{"formula": "ScCu4In", "sg": "F-43m", "case": "+2.4% uniaxial strain along [001], other dimensions held", "xc": "HSE06 hybrid DFT", "calculated Eg [eV]": 0.0}
{"formula": "Co2Al2Si", "sg": "#164", "xc": "vdW-DF3-opt2", "calculated Eg [eV]": 0.0}